r2SCAN gives the (010) surface of Ge5S2SeTe2 (Cm) (4.0 Å film) an EA of 4.13 eV.
HSE06 gives the CaO2(010) surface (C2/c, no. 15) (thickness t = 7.1 Å) an EA of 1.21 eV.